DFT results

Crystal & Space group & Case & Theory & Remark & Result \\
\hline
Sb$_3$AsSe$_6$ & #11 & ultrathin sheet, layer count 2 & r2SCAN+D4 & - & computed band gap 0.5 eV \\
Fr$_2$TlTaO$_4$ & #44 & neutral Tl vacancy, 32-atom simulation cell & SCAN+rVV10 & - & net spin moment of the cell 1 μB; largest spin moment on one atom 0.308 μB \\
Ge$_{11}$Si & #5 & neutral Si vacancy, Si-rich environment, 48 atoms per supercell & DFT-r2SCAN & doubtful & formation energy 2.7 eV \\
zircon-type LuVO4 & I41/amd & W substituting for Lu, 16.7% W & DFT-HSE06 & - & computed gap between filled and empty levels 2.072 eV; net spin moment of the cell 3 μB; largest spin moment on one atom 0.748 μB \\
GeGaSbSe & #156 & - & rVV10 & doubtful: it relaxed to a cell whose proportions differ from the given one's by over 8% & shear modulus (Hill average) 18.34 GPa; Young's modulus (Hill average) 46.34 GPa; elastic constant C11 79.76 GPa; elastic constant C12 20.97 GPa; elastic constant C13 21.88 GPa \\
Sc$_5$Bi$_3$SbTe & #8 & - & DFT-r2SCAN & - & density of states within about 0.4 eV of the Fermi level 0.341 states/eV per atom; energy of mixing from Sc5Bi4Te and Sc5Sb4Te in the I4/m structure 0.624 meV/atom \\
WZ GaAs & - & Ca replacing Ga, 1/18 substitution & DFT-r2SCAN & - & lattice constant a 4.024 Å; lattice constant c 6.654 Å; mean distance from the doped site to its 4 nearest neighbours 2.757 Å; change in volume per atom 2.599 % \\
InSnBr$_3$ & #148 & - & WC & - & hole mass (harmonic mean over directions) 0.570 m_e \\
Hf$_2$Ni$_2$AlSb & #43 & Sc replacing Hf, 1/8 substitution & vdW-DF3-opt2 & - & computed widest gap near the Fermi level 0.429 eV; computed gap between filled and empty levels 0.000 eV \\
ZrCo4Ge6 & I-42m & (001) surface, 12.8 Å film & DFT-HSE06 & doubtful: it includes the strain energy of another functional's geometry & surface energy 1.4 J/m² \\
HfNbTe$_4$ & #164 & - & vdW-DF-cx & - & density of states within about 0.4 eV of the Fermi level 0.475 states/eV per atom \\
TaNb3C2N2 & P-6m2 & (11-20) surface, 6.0 Å film & mBEEF & - & work function 4.0 eV \\